DFT results

Compound  Symmetry  Case  Functional  Result  experiment
wurtzite CdSe  P63mc  (10-10) surface, 11.2 Å film  HSE06  E_vac − E_VBM 6.22 eV  CdSe (P63mc): ionisation energy = 6.65 eV
ordered In0.5Ga0.5Se0.5Te0.5  No. 156  -  PBE+D3(BJ)  unit-cell parameter a 4.049 Å; c 16.72 Å; calculated density 5.474 g/cm3; nearest-neighbor distance averaged over all atoms 2.642 Å; mean interlayer d-spacing 8.358 Å  -
ordered In0.4Al0.6As0.2Sb0.8 (11-20) surface  No. 160  4.4 Å slab  PBE+D3(BJ)  E_vac − E_VBM 5.10 eV  -
ordered Ga0.5Al0.5  No. 12  V_Ga^{0}, supercell size: 36 atoms, chemical potential limit: Al-rich  PET-MAD-S 1.6 (machine-learned potential)  E_f 0.29 eV  -